Calculated properties

GaSbSeTe2, ultrathin sheet by DFT (PBE) (remark: doubtful) → electron work function 5.2 eV
NbSnSe2Te2, ultrathin sheet by DFT (PBEsol) (remark: doubtful) → electron work function 5.0 eV
H2FeO2, sheet, -1% biaxial strain in its plane by DFT (LDA) → electron work function 1.4 eV
Ti3SnSe8, ultrathin sheet, isotropic in-plane strain of +1% by DFT (PBE) → electron work function 5.4 eV
WMoReS6, sheet, +2.4% uniaxial strain in its plane, at right angles to a shortest lattice vector by DFT (r2SCAN) → electron work function 4.5 eV
TiSnS3Se, ultrathin sheet by r²SCAN+rVV10 → electron work function 6.0 eV
TaWTe4, sheet, -2% biaxial strain in its plane by revPBE → electron work function 4.5 eV
MnCrO4, ultrathin sheet by DFT (PBEsol) → electron work function 7.0 eV
PdTa2S5Se, ultrathin sheet, uniaxially strained by +1% along a shortest lattice vector by DFT (PBEsol) (remark: doubtful) → electron work function 5.5 eV
SnTe2, ultrathin sheet by PBEsol+D3 → electron work function 5.0 eV
Fe2PCl, ultrathin sheet by DFT (PBE) (remark: doubtful: the cells may differ in a second way, such as a distortion that only some of them made, so their differences needn't come from the stated change) → electron work function 5.5 eV
TaNbS2Se2, ultrathin sheet, uniaxially strained by +1% along a shortest lattice vector by DFT (PBE) → electron work function 5.0 eV